First-principles data

Within rev-vdW-DF2, an ordered monolayer of the thiol C11H22S (R-SH → RS* + ½ H2, R = undec-10-enyl) on bare Ni(111) (3.85 molecules per nm², 1 per cell) is found to have a tail gauche bond count of 0 per cell, a mean number of adsorbate–substrate bonds of 2 per molecule and a mean S_ads–Ni_surf bond length of 2.18 Å.